Formula; System; Theory; Remark; per-atom dissociation energy of the supported cluster into isolated adatoms [eV]; Binding energy of one atom to the rest of the adsorbed cluster, relative to an isolated adatom (positive if bound) [eV]; E_form per atom (vs. bulk metal) [eV]; E_bind per atom, free-atom reference (positive = stable) [eV]; Fragmentation energy, N → 4 + 2 atoms, both fragments adsorbed [eV]; Fragmentation energy, N → 3 + 3 atoms, both fragments adsorbed [eV]
Rh_6 adsorbed on NH-for-N substituted TiN(111) (the next N layer fully replaced by NH); lowest-energy isomer identified, without surface reaction; RPBE; "the same calculation in r2SCAN+rVV10 missed its lab check; rests on an intact structure that is metastable against reacting with the surface; an idealized termination"; 1.26; 1.93; 2.06; 2.93; 3.06; 4.04